Simulation summary

We ran RPBE on Mo in the Σ7 (0001) twist grain boundary of HCP Ru (one impurity atom per 1.33 nm²) (remark: the same calculation in r2SCAN missed its lab check) and found that its segregation energy at the most stable site, relative to a substitutional site in bulk Ru (negative = favorable segregation) is -0.12 eV.